DFT results

formula & system & method & remark & quadrupole coupling C_Q of ⁶⁷Zn [MHz] & field-gradient asymmetry η \\
\hline
low-density a-InGaZnO$_4$ (ρ = 5.24 g/cm³) & Zn atom (bonded to 4 O at 1.93 to 2.11 Å), defect-free quenched configuration #8 & r2SCAN meta-GGA & such values missed their lab check; a learned potential made the glass & 18.0 & 0.36 \\